Computed values

When ScCrO3 [Pnma] is calculated with HSE, the ε<sub>inf</sub> is 4.85, the refractive index (RI) is 2.20, the optical birefringence is 0.063, the below-bandgap Fresnel reflectance is 0.141 and the electronic polarisability is 6.69 Å³ per formula unit. When Eu(ClO4)3 [P63/m] is calculated with PBEsol+U, the ε<sub>inf</sub> is 2.74, the lattice contribution to the static dielectric constant is 5.10, the refractive index (RI) is 1.66, the optical birefringence is 0.067, the below-bandgap Fresnel reflectance is 0.061 and the electronic polarisability is 19.0 Å³ per formula unit. We ran HSE on K<sub>4</sub>V<sub>2</sub>O<sub>7</sub> [No. 12] and found that its ε<sub>inf</sub> is 2.70, its refractive index (RI) is 1.64, its optical birefringence is 0.025, its below-bandgap Fresnel reflectance is 0.059 and its electronic polarisability is 19.5 Å³ per formula unit. When cubic perovskite RbMnCl<sub>3</sub> is calculated with r2SCAN+U and HSE06, the ε<sub>inf</sub> is 2.98, the lattice contribution to the static dielectric constant is 7.62, the refractive index (RI) is 1.73, the optical birefringence is 0.000, the below-bandgap Fresnel reflectance is 0.071 and the electronic polarisability is 12.4 Å³ per formula unit. As measured, RbMnCl3 (hexagonal, P63/mmc) has a refractive index of 1.7005 (at 643.3 nm, along c). When HgBeS<sub>2</sub> [No. 8] is calculated with HSE, the ε<sub>inf</sub> is 6.30, the refractive index (RI) is 2.51, the optical birefringence is 0.142, the below-bandgap Fresnel reflectance is 0.185 and the electronic polarisability is 11.8 Å³ per formula unit. When AgV<sub>2</sub>F<sub>12</sub> [No. 2] is calculated with r2SCAN+rVV10 and HSE06, the ε<sub>inf</sub> is 2.77, the lattice contribution to the static dielectric constant is 3.61, the refractive index (RI) is 1.66, the optical birefringence is 0.119, the below-bandgap Fresnel reflectance is 0.062 and the electronic polarisability is 17.0 Å³ per formula unit. We ran r²SCAN on Al2Ge2O7 [C2/c] and found that its ε<sub>inf</sub> is 2.96, its lattice contribution to the static dielectric constant is 4.44, its refractive index (RI) is 1.72, its optical birefringence is 0.022, its below-bandgap Fresnel reflectance is 0.070 and its electronic polarisability is 11.9 Å³ per formula unit. When Ba<sub>2</sub>CuO<sub>2</sub>F [No. 166] is calculated with r²SCAN, the ε<sub>inf</sub> is 3.49, the lattice contribution to the static dielectric constant is 7.81, the refractive index (RI) is 1.87, the optical birefringence is 0.136, the below-bandgap Fresnel reflectance is 0.092 and the electronic polarisability is 14.0 Å³ per formula unit. We ran r²SCAN on tetragonal ADA (NH<sub>6</sub>AsO<sub>4</sub>) (remark: has imaginary modes) and found that its ε<sub>inf</sub> is 2.47, its refractive index (RI) is 1.57, its optical birefringence is 0.088, its below-bandgap Fresnel reflectance is 0.049, its electronic polarisability is 8.79 Å³ per formula unit and its highest polar longitudinal optical phonon frequency is 3332 cm^-1. When it is measured, the refractive index is 1.577 (tetragonal, at 589 nm, in the basal plane). When KNaS<sub>2</sub>O<sub>7</sub> [No. 2] is calculated with r²SCAN, the ε<sub>inf</sub> is 2.25, the lattice contribution to the static dielectric constant is 3.79, the refractive index (RI) is 1.50, the optical birefringence is 0.048, the below-bandgap Fresnel reflectance is 0.040 and the electronic polarisability is 10.7 Å³ per formula unit. We ran HSE on Ba<sub>3</sub>B<sub>2</sub>N<sub>4</sub> [No. 19] and found that its ε<sub>inf</sub> is 4.01, its refractive index (RI) is 2.00, its optical birefringence is 0.128, its below-bandgap Fresnel reflectance is 0.111 and its electronic polarisability is 20.8 Å³ per formula unit. We ran r2SCAN+U and HSE06 on SrLaCrO<sub>4</sub> [No. 107] and found that its ε<sub>inf</sub> is 4.39, its lattice contribution to the static dielectric constant is 16.6, its refractive index (RI) is 2.09, its optical birefringence is 0.037, its below-bandgap Fresnel reflectance is 0.125 and its electronic polarisability is 11.8 Å³ per formula unit. We ran r2SCAN and HSE06 on Eu<sub>2</sub>H<sub>3</sub>Br [No. 164] and found that its ε<sub>inf</sub> is 5.02, its lattice contribution to the static dielectric constant is 7.99, its refractive index (RI) is 2.24, its optical birefringence is 0.169, its below-bandgap Fresnel reflectance is 0.147 and its electronic polarisability is 13.8 Å³ per formula unit. When Sr<sub>3</sub>Ga<sub>2</sub>N<sub>4</sub> [No. 52] is calculated with HSE, the ε<sub>inf</sub> is 5.22, the refractive index (RI) is 2.28, the optical birefringence is 0.120, the below-bandgap Fresnel reflectance is 0.153 and the electronic polarisability is 20.3 Å³ per formula unit. When BaLaMnN<sub>4</sub> [No. 11] is calculated with HSE, the ε<sub>inf</sub> is 5.39, the refractive index (RI) is 2.32, the optical birefringence is 0.177, the below-bandgap Fresnel reflectance is 0.158 and the electronic polarisability is 16.7 Å³ per formula unit. We ran HSE on TiPtSi [F-43m] and found that its ε<sub>inf</sub> is 15.0, its refractive index (RI) is 3.87, its optical birefringence is 0.000, its below-bandgap Fresnel reflectance is 0.347 and its electronic polarisability is 9.92 Å³ per formula unit. When MnV<sub>2</sub>TeO<sub>7</sub> [No. 2] is calculated with HSE, the ε<sub>inf</sub> is 4.37, the refractive index (RI) is 2.09, the optical birefringence is 0.153, the below-bandgap Fresnel reflectance is 0.124 and the electronic polarisability is 18.2 Å³ per formula unit. We ran r²SCAN on CaTi4O9 [P4/n] and found that its ε<sub>inf</sub> is 4.12, its lattice contribution to the static dielectric constant is 6.95, its refractive index (RI) is 2.03, its optical birefringence is 0.034, its below-bandgap Fresnel reflectance is 0.116 and its electronic polarisability is 20.7 Å³ per formula unit. When ZnAu2O4 [I41/a] is calculated with r²SCAN, the ε<sub>inf</sub> is 7.74, the refractive index (RI) is 2.78, the optical birefringence is 0.244, the below-bandgap Fresnel reflectance is 0.222, the electronic polarisability is 13.8 Å³ per formula unit and the highest polar longitudinal optical phonon frequency is 671 cm^-1. When As2S5 [Fdd2] is calculated with r2SCAN and r2SCAN+rVV10, the ε<sub>inf</sub> is 5.39, the lattice contribution to the static dielectric constant is 2.24, the refractive index (RI) is 2.32, the optical birefringence is 0.623, the below-bandgap Fresnel reflectance is 0.158 and the electronic polarisability is 27.3 Å³ per formula unit. Experimentally, As2S5 (amorphous) has a refractive index of 2.2 (at 633 nm). When SiTe<sub>2</sub> [No. 14] is calculated with r2SCAN and r2SCAN+rVV10, the ε<sub>inf</sub> is 7.77, the lattice contribution to the static dielectric constant is 1.16, the refractive index (RI) is 2.79, the optical birefringence is 0.260, the below-bandgap Fresnel reflectance is 0.223 and the electronic polarisability is 16.7 Å³ per formula unit. When P2Te4O13 [P21/c] is calculated with HSE, the ε<sub>inf</sub> is 3.91, the refractive index (RI) is 1.98, the optical birefringence is 0.040, the below-bandgap Fresnel reflectance is 0.108 and the electronic polarisability is 30.5 Å³ per formula unit. When SiP<sub>2</sub>O<sub>7</sub> [No. 14] is calculated with r²SCAN, the ε<sub>inf</sub> is 2.91, the lattice contribution to the static dielectric constant is 5.16, the refractive index (RI) is 1.71, the optical birefringence is 0.018, the below-bandgap Fresnel reflectance is 0.068 and the electronic polarisability is 8.74 Å³ per formula unit. When Ba2Hf3Se8 [C2/m] is calculated with r2SCAN and r2SCAN+rVV10, the ε<sub>inf</sub> is 6.60, the lattice contribution to the static dielectric constant is 12.7, the refractive index (RI) is 2.57, the optical birefringence is 0.352, the below-bandgap Fresnel reflectance is 0.193 and the electronic polarisability is 61.3 Å³ per formula unit. When Al2AsP [I-42d] is calculated with HSE, the ε<sub>inf</sub> is 7.70, the refractive index (RI) is 2.78, the optical birefringence is 0.000, the below-bandgap Fresnel reflectance is 0.221 and the electronic polarisability is 14.3 Å³ per formula unit. When AgTiTeO<sub>6</sub> [No. 15] is calculated with HSE, the ε<sub>inf</sub> is 5.27, the refractive index (RI) is 2.30, the optical birefringence is 0.191, the below-bandgap Fresnel reflectance is 0.155 and the electronic polarisability is 15.7 Å³ per formula unit. When Ba<sub>2</sub>NiTe<sub>3</sub>O<sub>12</sub> [No. 166] is calculated with HSE, the ε<sub>inf</sub> is 3.61, the refractive index (RI) is 1.90, the optical birefringence is 0.011, the below-bandgap Fresnel reflectance is 0.096 and the electronic polarisability is 28.8 Å³ per formula unit. When Li<sub>2</sub>B<sub>3</sub>O<sub>4</sub>F<sub>3</sub> [No. 19] is calculated with r²SCAN, the ε<sub>inf</sub> is 2.02, the lattice contribution to the static dielectric constant is 2.11, the refractive index (RI) is 1.42, the optical birefringence is 0.077, the below-bandgap Fresnel reflectance is 0.030 and the electronic polarisability is 7.87 Å³ per formula unit. We ran r2SCAN+U and HSE06 on Co<sub>4</sub>B<sub>6</sub>O<sub>13</sub> [No. 217] and found that its ε<sub>inf</sub> is 3.18, its lattice contribution to the static dielectric constant is 3.80, its refractive index (RI) is 1.78, its optical birefringence is 0.000, its below-bandgap Fresnel reflectance is 0.079 and its electronic polarisability is 21.1 Å³ per formula unit. We ran HSE on Cu<sub>2</sub>ZnSiSe<sub>2</sub>S<sub>2</sub> [No. 5] and found that its ε<sub>inf</sub> is 6.56, its refractive index (RI) is 2.56, its optical birefringence is 0.064, its below-bandgap Fresnel reflectance is 0.192 and its electronic polarisability is 24.1 Å³ per formula unit. When LiSbF<sub>6</sub> [No. 148] is calculated with r²SCAN, the ε<sub>inf</sub> is 2.03, the lattice contribution to the static dielectric constant is 2.84, the refractive index (RI) is 1.42, the optical birefringence is 0.001, the below-bandgap Fresnel reflectance is 0.031 and the electronic polarisability is 6.20 Å³ per formula unit. When Y<sub>2</sub>Mo<sub>4</sub>O<sub>15</sub> [No. 14] is calculated with r²SCAN, the ε<sub>inf</sub> is 3.41, the lattice contribution to the static dielectric constant is 5.29, the refractive index (RI) is 1.85, the optical birefringence is 0.052, the below-bandgap Fresnel reflectance is 0.088 and the electronic polarisability is 35.6 Å³ per formula unit.